Simulation summary

[DFT (r2SCAN)] Cd₃HgS₃Te (R3m, No. 160): lowest optical phonon at the zone centre (negative if imaginary) = 26.65 cm⁻¹
[r2SCAN+D3(BJ)] yttrium oxide iodide (YOI) (R3̄m, No. 166): highest zone-centre vibration of the computed cell = 510.0 cm⁻¹
[rSCAN] BeAg₂IBr₃ (Cm, No. 8): electron effective mass = 0.30 electron masses
[r2SCAN+rVV10] Ga₄Pb (I4/m, No. 87) (remark: doubtful: it includes the strain energy of another functional's geometry): formation energy = 0.1 eV per atom